DFT results

1. Pt4PdY (F-43m): DFT (r2SCAN) average volume per atom 17.4 Å³/atom
2. ordered Mg0.5Cd0.5I2 (R-3m): r2SCAN+rVV10 average volume per atom 35.1 Å³/atom